First-principles data

| Compound | Space group | Theory | Result |
|---|---|---|---|
| Nb6RhPd | I4/mmm | r2SCAN | interband ε2 (0.5 eV) 98; interband ε2 (0.75 eV) 68; interband ε2 (1 eV) 64; interband ε2 (1.25 eV) 53; interband ε2 (1.5 eV) 51; interband ε2 (2 eV) 36 |
| GdAuSi | P6_3/mmc | r2SCAN | site moments (Gd) 7.12 μB; site moments (Si) -0.05 μB |